DFT results

freestanding (011)-oriented Hf0.5Zr0.5O2 thin film 8 cation layers thick, cut from the ferroelectric orthorhombic Pca2_1 phase, polar axis c, Hf and Zr in alternate planes, at -1.5% biaxial strain, with 1 × (OH⁻ added on the positive face and H⁺ added on the negative face) per 36 Å² cell by one-shot HSE06 on r2SCAN+rVV10 orbitals and geometries (remark: not checked against measurements; sensitive to the arrangement of H; the k-mesh can miss a band edge) => χ (bulk CBM, P⁺ surface) 2.18 eV, E_vac − E_CBM(bulk) at the negative polar face 1.26 eV
M-phase (P21/c) HfO2 (111) film with 5 layers of metal ions and vacuum on both sides, 49 Å² surface cell, 4 O swapped for NH on each of the top and bottom faces by one-shot HSE06 on r2SCAN+rVV10 orbitals and geometries (remark: not checked against measurements; sensitive to the arrangement of H; the k-mesh can miss a band edge) => bulk-referenced electron affinity (average of the two surfaces) 0.64 eV
freestanding (101)-oriented ZrO2 thin film 8 cation layers thick, cut from the ferroelectric orthorhombic Pca2_1 phase, polar direction c, 37 Å² surface cell with 1 H⁺ attached to the negative face and 1 Cl⁻ to the positive face by one-shot HSE06 on r2SCAN+rVV10 orbitals and geometries (remark: not checked against measurements; sensitive to the arrangement of H; the k-mesh can miss a band edge) => χ (bulk CBM, P⁺ surface) 2.44 eV, E_vac − E_CBM(bulk) at the negative polar face 1.29 eV